Compound	System	Method	Remark	Fermi-referenced Ir 4f7/2 XPS binding energy calibrated to a single measured peak [eV]	XPS chemical shift of Ir 4f7/2 from the substrate component [eV]
(111) surface of iridium with 25% of its fcc hollows occupied by oxygen in a 2×2 superstructure	surface Ir atom (bonded to O and 9 Ir, and to C of the adsorbate; 1.0 Å below the adsorbate-free surface's top heavy atom) beside intact adsorbed COS, adsorbed at a surface density of 0.98 × 10¹⁴ per cm²	PBEsol ΔSCF on r²SCAN+rVV10 geometries	its lab check passed, but had no case like this; at best metastable, as a reacted form is lower	60.80	-0.01